Computed values

We ran r2SCAN+U on a (110) slab of gallium chromium molybdenum oxide (Ga2CrMoO6) (C2/c) (top layer O, then Cr, from the bulk band edges) and found that its ionization potential (IP) is 5.8 eV. When the CdSO4(110) surface (Cmcm) (top layer O, then S and 2 O, from the bulk band edges) is calculated with r2SCAN, the ionization potential (IP) is 9.9 eV. When the Sr2PtSbO6(100) surface (C2/m) (top layer Sr, then O, from the bulk band edges) is calculated with HSE06 (remark: The ionisation energy lies outside the usual range, so it may be wrong), the ionization potential (IP) is 2.2 eV. We ran r2SCAN+rVV10 on the (001) surface of Nb2SiTe4 (P21/c) (ending in 2 Te over Nb2Si, from the bulk band edges) and found that its ionization potential (IP) is 4.5 eV. We ran HSE06 on the (010) surface of Ag2SeO4 (Fddd) (ending in 2 O over Ag, from the bulk band edges) and found that its ionization potential (IP) is 7.4 eV. When a (001) slab of wadsleyite (Mg2SiO4) (Imma) (top layer half a plane of Mg4O4, then 2 O, from the bulk band edges) is calculated with HSE06, the ionization potential (IP) is 8.2 eV. When a (010) slab of barium indium niobium oxide (Ba4InNbO8) (Cmmm) (top layer O, then Ba2O, from the bulk band edges) is calculated with HSE06, the ionization potential (IP) is 4.5 eV. We ran r2SCAN on the (010) surface of SnP2N4 (Cmm2) (ending in half a plane of SnN2 over 2 P, from the bulk band edges) and found that its ionization potential (IP) is 6.0 eV. When the (10-1) surface of C16H20Cl2FeMnN6O2 (P-1) (ending in 3 H over H, from the bulk band edges) is calculated with HSE06, the ionization potential (IP) is 5.5 eV. We ran r2SCAN on the (0001) surface of ScAlTeO6 (P-31c) (ending in half a plane of Sc over 3 O, from the bulk band edges) and found that its ionization potential (IP) is 8.9 eV. We ran r2SCAN on the LiHSeO3(001) surface (P212121) (top layer O, then Li, from the bulk band edges) and found that its ionization potential (IP) is 6.9 eV. When the tetragonal Ru2Ge3(100) surface (top layer Ge, then Ge and 2 Ru, from the bulk band edges) is calculated with HSE06, the ionization potential (IP) is 4.6 eV.